DFT results

RPBE//rev-vdW-DF2 predicts that a SiCl4 adsorbate on Si-terminated NiSi2(111) bearing 15.6 Ni atoms nm⁻² (surface cell area 1.15 nm²) (remark: the same calculation in rev-vdW-DF2 missed its lab check on clean surfaces; it binds differently on the clean surface) has a ΔΔE_ads vs. clean surface (positive = weaker binding) of 0.08 eV.
RPBE//r2SCAN+rVV10 gives the etch step (*Si)2(*SiH)SiF + HF(g) + H2O(g) → (*Si)2SiF2 + *SiH2 + H2O(g) (HF breaking the Si-Si dimer bond, with H2O as the proton's relay; doped with P; P in place of a subsurface Si, two bonds from the site) on H-terminated Si(100)-(2×1) (one H per dimer atom) (1.18 nm² surface cell) (remark: r2SCAN+rVV10 missed its lab check on barriers; a higher saddle may lie on the way; a state is metallic, and so sensitive to the k-mesh; for very heavy doping, and the dopant's effect is uncertain by about 0.1 eV; the saddle covers only part of the step) an activation energy from the adsorbed state of 1.45 eV.
ωB97M-V/SMD//B3LYP-D4 predicts that Ti–O bond cleavage in Ti(OH)3-OTi(OH)3 (a cluster model of TiO2) by HF in aqueous solution (1 M etchant, 6 more waters treated explicitly, bond from the metal to the incoming group forms first) (remark: this method missed its lab check; the metal has fewer neighbors than in many solids, so may react far more easily than its film; the metal may hold too few waters; ωB97M-V's barriers on metals are below measured ones; forms with a further bridge, which can be much lower, were left out) has a free energy of activation ΔG_act (25 °C, max. rise from reactants or any prior minimum) of 38.6 kJ mol⁻¹ and a log10 of the pseudo-first-order Eyring rate constant per bond in s⁻¹ at 25 °C and 1 mol/L etchant of 6.0.
r2SCAN gives an H on metal at an O vacancy holding one H (charge -1; with two electrons trapped on metals) in amorphous In-Ga-Zn-O (In:Ga:Zn = 10:1:1) (remark: such values missed their lab check, which had only other elements; a learned potential made the glass; most sites may ionize in a larger cell; some sites aren't minima in HSE06; some sites include a lasting rearrangement of the glass; most sites are probably less stable than at charge +1) a site-averaged ²H NMR quadrupolar coupling magnitude C_Q (23 sites) of 0.054 MHz, a magnitude of the ²H NQCC C_Q, lowest of 23 sites of 0.033 MHz, a max. absolute ²H QCC (C_Q, 23 sites) of 0.084 MHz, a 1σ scatter of absolute ²H C_Q values over 23 sites of 0.013 MHz, a ²H quadrupole coupling constant magnitude C_Q averaged over the 5 sites where the ²H bonds to 1 In of 0.056 MHz and a ²H quadrupole coupling constant magnitude C_Q averaged over the 12 sites where the ²H bonds to 2 In of 0.050 MHz.